Q: What does DFT-r2SCAN give for a Ga atom (neighbours O at 1.83, 1.89, 1.94 and 1.99 Å; nearest metal Ga at 2.91 Å; 1.65 Å from the defect) at an O vacancy (charge +1; the missing O was bonded to 3 Ga; nearest metals Ga at 1.6 Å, Ga at 1.8 Å, Ga at 2.1 Å, In at 3.1 Å and Ga at 3.6 Å) in amorphous indium gallium oxide with an atomic In:Ga ratio of 1:2 (remark: not checked against measurements; a learned potential made the glass; it may ionize in a larger cell; this method's Ga and In couplings were 30 to 70% too small in two measured radicals; the isotropic part lacks core polarization; this form is never the stable one in HSE06)?
A: The Fermi contact term of the ⁶⁹Ga nucleus is 750 MHz, the smallest-magnitude principal value of the ⁶⁹Ga hyperfine tensor is 712 MHz, the intermediate-magnitude ⁶⁹Ga A-tensor principal component is 718 MHz and the principal ⁶⁹Ga hyperfine coupling constant of largest magnitude is 819 MHz.

Task: estimate the RPBE result for an ordered substitutional alloy with Ag occupying 1/16 of the Cu sites in Cu (Fm3̄m) (neutral Cu₁₅Ag cell with Im-3m symmetry, [110] tension, lateral contraction and shears free to relax).
Answer: true stress at 1% tensile strain 1.06 GPa, true stress at 2.5% tensile strain 2.35 GPa, true stress at 5% tensile strain 3.55 GPa, true stress at 6.2% tensile strain 3.85 GPa, true stress at 7.5% tensile strain 3.95 GPa and true stress at 8.8% tensile strain 3.80 GPa

Task: estimate the HSE06 on r2SCAN+rVV10 geometries result for Zn and Zr co-doped wurtzite Al₀.₇₅Sc₀.₂₅N (4.17% and 4.17% of cation sites, respectively) (stress-free, one Al₃₂Sc₁₂Zr₂Zn₂N₄₈ SQS, homogeneous ferroelectric reversal along the path through the layered-hexagonal nonpolar reference) (remark: not checked against measurements).
Answer: activation barrier for ferroelectric switching 97.9 meV per formula unit

Task: estimate the rev-vdW-DF2 result for H2 adsorbed on Rh(111) precovered with 7.9 NH per nm² (1.01 nm² cell) (remark: a rough estimate, and no saddle).
Answer: energy for the molecule to squeeze through the adlayer, with the gas-phase molecule as zero 0.27 eV

Task: estimate the r2SCAN ΔSCF on r2SCAN+rVV10 geometries result for a surface In atom (bonded to 3 P, and to As of the adsorbate; 0.5 Å below the adsorbate-free surface's top heavy atom) beside intact adsorbed AsH3 on clean InP(110) surface (surface concentration Γ = 0.68 nm⁻²) (remark: its lab check passed, but had no case like this).
Answer: ΔEB(In 3d5/2) relative to the substrate line 0.15 eV, initial-state In 3d5/2 chemical shift referenced to the substrate signal -0.02 eV and final-state (screening) contribution to the In 3d5/2 binding energy shift from the substrate line 0.17 eV

Task: estimate the DFT-r2SCAN result for chromium at the Σ19 (116)[11̄0] symmetric tilt boundary of body-centered cubic Mo (Γ = 1/0.61 atoms/nm²) (remark: not checked against measurements).
Answer: E(solute at its as-cleaved free-surface site) − E(solute on a substitutional site in bulk Mo) -0.81 eV

Task: estimate the r2SCAN+rVV10 result for a surface Y atom (bonded to 5 O, and to O of the adsorbate; 1.4 Å below the adsorbate-free surface's top heavy atom) beside reacted acetylacetone (enol) (split into C5H7O2 (on Y) and H (on O)) on fluorinated bixbyite-type Y₂O₃(111) with 3.1 F atoms/nm² in bridge sites (surface concentration Γ = 0.52 nm⁻²) (remark: other products may be lower).
Answer: smallest bonded Y–O distance 2.24 angstrom, largest bonded Y–O distance 2.35 angstrom and surface–adsorbate Y–O bond length 2.55 angstrom

Task: estimate the DFT-PBEsol result for Hf₀.₅Zr₀.₅O₂ (polar orthorhombic, No. 29) doped with Ba and Nb on 6.25% and 12.5% of the cation sites respectively (stress-free, one Hf₁₃Zr₁₃Nb₄Ba₂O₆₄ SQS, monodomain, 1 = long axis, 3 = polarization direction with fluorite as the nonpolar reference) (remark: not checked against measurements).
Answer: elastic tensor component C11 304 GPa, elastic tensor component C22 324 GPa, elastic tensor component C33 313 GPa, elastic tensor component C23 109 GPa, elastic tensor component C13 91 GPa and elastic tensor component C12 120 GPa

Q: What does r2SCAN-D4//ωB97X-D3(BJ) give for the gas-phase dissociative electron attachment e⁻ + S(OEt)2 → S(OEt)⁻ + OEt (remark: not checked against measurements; a structure keeps a stray imaginary mode)?
A: The thermochemical reaction threshold ΔE(0 K) is 0.92 eV.

Task: estimate the binary-encounter-Bethe (BEB) theory on G0W0 levels//ωB97X-D3(BJ) result for gaseous RuH(PF3) (name: hydrido(trifluorophosphine)ruthenium) (remark: not checked against measurements).
Answer: Maxwellian electron-impact ionization rate coefficient at Te = 2 eV 7.1e-16 m³/s, Maxwellian electron-impact ionization rate coefficient at Te = 3 eV 4.3e-15 m³/s, Maxwellian electron-impact ionization rate coefficient at Te = 5 eV 2.2e-14 m³/s and Maxwellian electron-impact ionization rate coefficient at Te = 10 eV 1e-13 m³/s

Task: estimate the r2SCAN+rVV10 with HSE06 band edges result for substitutional silicon on the selenium site (SiSe) in ordered Mg₀.₅Zn₀.₅Se (P4̄m2) (ordered alloy) (remark: such peaks were too low in GaN).
Answer: photoluminescence peak energy for radiative recombination of a valence-band hole with the defect in charge state -1 1.29 eV

Task: estimate the DFT-HSE06 result for Ca on Al's site next to Ca on Al's site in wurtzite AlN (P63mc) (charge -1, spin 1/2, about Cs symmetry, nucleus: Ca with 5 N at 2.17 to 2.81 Å, part of the defect, 2.27 Å from the atom with the most spin).
Answer: CQ(⁴³Ca) -4.00 MHz, asymmetry of the EFG tensor 0.16, net unpaired spin inside the atomic Voronoi polyhedron 0.011 electrons, l = 1 component of the spin population in the atom's PAW sphere 0.003 electrons and Nd↑ − Nd↓ in the atom's PAW sphere 0.007 electrons

Q: What does transition-state theory with Eckart tunneling on PBE0-D3(BJ)//ωB97X-D3(BJ) give for the gas-phase abstraction Al(N(CH3)2)3 + H → Al(CH3NCH2)(N(CH3)2)2 + H2?
A: The log10(k∞/cm³ molecule⁻¹ s⁻¹) at 100 °C is -10.3, the log10(k∞/cm³ molecule⁻¹ s⁻¹) at 200 °C is -10.2, the log10(k∞/cm³ molecule⁻¹ s⁻¹) at 300 °C is -10.2 and the log10(k∞/cm³ molecule⁻¹ s⁻¹) at 400 °C is -10.1.

Q: What does BEEF-vdW on rescaled rev-vdW-DF2 geometries give for B diffusion into the Al-terminated γ-TiAl(110) surface (indices of the four-atom cell, 1.5 B atoms/nm², from its most stable site on the surface to that up to 2.15 Å deep) (remark: not checked against measurements)?
A: The overall activation barrier Ea (not ZPE-corrected) is 1.10 eV.

Q: What does LAK on r2SCAN geometries give for an O atom (bonded to 2 In and 2 Ga; 3.32 Å from the defect) at interstitial H (charge -1; as H on metal; nearest metals In at 1.9 Å, In at 1.9 Å, In at 2.4 Å, In at 3.1 Å and In at 3.2 Å) in amorphous indium gallium oxide with an atomic In:Ga ratio of 3:1 (remark: such values missed their lab check; a learned potential made the glass; usually not the lowest form at this charge)?
A: The electric quadrupole coupling constant C_Q of the O-17 nucleus is -3.19 MHz.

Task: estimate the DFT-r2SCAN result for an O atom (bonded to 2 Ga and 1 Zn; 3.28 Å from the defect) (the lower in coupling of 2 such) at an O vacancy (charge +2; the missing O was bonded to 3 Ga and 1 Zn; nearest metals Ga at 1.9 Å, Ga at 2.3 Å, Zn at 2.5 Å, Ga at 2.8 Å and Ga at 3.0 Å) in amorphous gallium zinc oxide with an atomic Ga:Zn ratio of 5:1 (remark: such values missed their lab check; a learned potential made the glass; includes a lasting rearrangement of the glass).
Answer: electric quadrupole coupling constant C_Q of the O-17 nucleus 5.08 MHz and asymmetry ηQ of the quadrupole coupling tensor 0.73

Task: estimate the PBE0-D3(BJ)/SMD//B3LYP-D4 result for the OH⁻-mediated aqueous cleavage, with N(CH₃)₄⁺, of the Si-Si bond of SiF₂-Si on a cage edge, in a ten-atom silicon cluster model capped with H mimicking a (100) face (3 extra explicit H2O, [preassociated etchant] = 1 M, associative mechanism) (remark: this method missed its lab check; the change with temperature is unreliable; rough, as its top isn't a saddle).
Answer: log10 of the Eyring rate constant per bond (s⁻¹) at 80 °C and 1 M preassociated etchant 5.2

Task: estimate the DFT (LDA) result for a bilayer of PtSSe (S-Pt-Se from the bottom) on PtS2 sliding from AbC AbC to AbC BcA stacking (sites lettered from the bottom, anions in capitals, strained to a common lattice) (remark: not checked against measurements).
Answer: cell parameter a 3.555 angstrom, change in the potential step ΔV = V(vacuum above) − V(vacuum below) 22.8 mV, switchable P_2D (half the absolute change in vertical dipole per area) 0.101 pC/m, interlayer sliding barrier out of the AbC AbC stacking 131.33 meV per unit cell, sliding barrier normalized by interface area, out of AbC AbC stacking 11.998 meV/Å² and sliding barrier starting from the AbC BcA stacking configuration 4.08 meV per unit cell

Task: estimate the r2SCAN+rVV10 on r2SCAN geometries result for one impact of a neutral 50 eV Ar atom on rearranged amorphous Si₃N₄ with NH₂ and NH groups (perpendicular incidence, path 1.32 Å from one N lying 3.1 Å below the top and 1.86 Å from a second N lying 2.8 Å below the top, slab temperature 0 K, at the time of largest force on the projectile) (remark: not checked against measurements; one trajectory, not a mean; a learned potential made the glass).
Answer: potential energy referenced to the undisturbed surface and a distant projectile 25.58 eV

Task: estimate the DFT-r2SCAN result for an O atom (bonded to 3 In; to 4 In without the defect; 1.53 Å from the defect) at an O vacancy holding one H (charge -1; as H on metal; the missing O was bonded to 3 In and 1 Ga; nearest metals Ga at 1.9 Å, In at 2.4 Å, In at 2.6 Å, In at 2.7 Å and In at 3.1 Å) in amorphous In-Ga oxide (In:Ga = 1:1) (remark: not checked against measurements; a learned potential made the glass; it may ionize in a larger cell; metals trap two of the electrons, and in HSE06 such forms are almost never as stable as charge +1; includes a lasting rearrangement of the glass; without the cell's charged background, about 0.2 eV higher per unit of positive charge; with the core hole its sign may differ).
Answer: initial-state O 1s core-level shift (CLS) from the mean O binding energy in the defect-free film -0.27 eV and defect-induced initial-state shift in the O 1s binding energy of the same atom -0.43 eV

Task: estimate the rev-vdW-DF2 result for Cl transfer from adsorbed SiCl₂OCH(CH₃)₂ to the Si/Ti-terminated C54-TiSi₂(131) surface (unit cell with a < b < c) to give SiClOCH(CH₃)₂* and Cl* (remark: this method missed its lab check).
Answer: ETS − EIS, with the adsorbed reactant as initial state 0.01 eV

Task: estimate the HSE06 on r2SCAN+rVV10 geometries result for Hf₀.₅Zr₀.₅O₂:Be (Pca2₁, 3.12% cation-site substitution, 1.56% of O sites vacant for charge balance) ((111) layer under equibiaxial strain of +2%, one Zr₁₆Hf₁₅BeO₆₃ special quasi-random cell, domain-wall-free polarization reversal through the tetragonal phase).
Answer: theoretical band gap (at the transition state) 5.60 eV

Q: What does DFT-r2SCAN give for Si_db + Br (site back-bonded to three Si) near the interface of a HfO₂ film on a Si(001) substrate (0.6 Å deep in Si, interface 1, top HfO₂/Si(001) interface) (remark: one site in one model; the site was built around H, so may be tight; a lower structure may be missing; not checked against measurements)?
A: The passivation energy relative to Br₂ molecules (negative if exothermic) with the Fermi level at Si midgap is -1.20 eV and the E(products) − E(reactants) for passivation by HBr yielding 1/2 H₂, with εF at silicon midgap is -0.67 eV.

Q: What does r2SCAN-D4//ωB97X-D3(BJ) give for gaseous SbMe2(tBu) (name: (tert-butyl)dimethylantimony) (remark: not checked against measurements)?
A: The vertical IE is 7.86 eV and the ionization energy (adiabatic) is 7.43 eV.

Task: estimate the DFT-r2SCAN result for substitutional antimony on the gallium site (SbGa) in zinc-blende GaAs (F4̄3m) (N↑ − N↓ equivalent to 1 μB at q = +1 and 0 μB at q = 0) (remark: such barriers missed their lab check, and real ones can be far lower).
Answer: classical e⁻ capture barrier (CCD curve crossing, q_initial = +1) 0.00 eV, electron capture barrier from Marcus theory (initial charge state +1) 0.00 eV, classical hole-capture energy barrier from the crossing of the configuration-coordinate curves, initial charge 0 0.93 eV and Marcus barrier height for hole trapping at the defect with charge 0 1.16 eV

Q: What does rev-vdW-DF2 with HSE06 band edges give for interstitial tantalum (Taᵢ) in ordered In₀.₂₅Al₀.₇₅P (P4̄3m) (ordered alloy, chemical potentials referenced to the elemental phases) (remark: a lower state may be missing; not checked against measurements)?
A: The formation energy (EF = Eg/2) is 3.76 eV and the stable charge state q at midgap EF is 1 e.

Q: What does r2SCAN+rVV10 give for antipolar Pbca-ZrO₂ with 1.56% O-site vacancies that are not charge-compensated (clamping: polar-phase (001) plane at 0% biaxial strain, orientation: lowest in energy for this phase, cell: Zr₃₂O₆₃)?
A: The cell volume per cation is 33.56 Å3 and the average in-plane stress (positive = tensile, negative = compressive) is -0.1 GPa.

Q: What does r2SCAN ΔSCF on r2SCAN+rVV10 geometries give for a C atom (in C4H10AlO; bonded to 3 H and Al) of reacted AlMe2(OiPr) (split into C4H10AlO (on O) and CH3 (on Si)) on amorphous SiO₂ with 4.1 OH groups/nm² (surface concentration Γ = 0.69 nm⁻²) (remark: not checked against measurements; one small patch, and a learned potential made the glass; the surface is metastable, as it has a lower form; other products may be lower)?
A: The C 1s binding energy shift relative to C bonded to 3 H and Al in gas-phase AlMe2(OiPr) is 0.04 eV.

Q: What does DFT-PBEsol give for boron atoms randomly occupying silicon lattice sites in CoSi (P2₁3) (6.2 per 100 lattice sites, i.e. 12% of the Si sublattice, ferromagnetic initialization)?
A: The ρ_calc is 6.87 g cm⁻³ and the volumetric strain with respect to the ideal crystal with an equal number of sites (error bar of at least 0.5 percentage points) is -2.9 %.

Task: estimate the HSE06-D3(BJ)//r2SCAN+rVV10 result for the reaction Zr(OH)4* → Zr vacancy + Zr(OH)4(g) at a top Zr atom (originally bonded to 6 F; already out on the surface, 6.4 Å from its lattice site) on fluorinated (1̄11) surface of monoclinic ZrO₂ with 18.0 F atoms per nm² (restructured surface, 1.33 nm² supercell) (remark: not checked against measurements; a state may be metastable; the surface has many rebuilt forms, and lower ones may exist; the surface is metastable, as it has a lower form).
Answer: desorption energy (E_des) of the etch product 3.81 eV

Task: estimate the DD-PBE0 on HSE06 geometries result for substitutional beryllium on the carbon site (BeC) in 4H-SiC (4H polytype, charge +3, spin 1/2, on the quasi-cubic site of C, about C1 symmetry, nucleus: Si with 3 C at 1.85 to 1.88 Å, with the most spin).
Answer: net unpaired spin inside the atomic Voronoi polyhedron 0.227 electrons

Task: estimate the r2SCAN on HSE06 geometries result for the complex formed by interstitial copper and substitutional barium on the hafnium site (Cuᵢ–Ba_Hf) in monoclinic HfO₂ (P2₁/c) (charge +1, spin 1, about C1 symmetry, nucleus: Cu with 4 O at 1.90 to 1.93 Å and 2 Hf at 2.55 to 2.56 Å, part of the defect and with the most spin).
Answer: net unpaired spin inside the atomic Voronoi polyhedron 0.563 electrons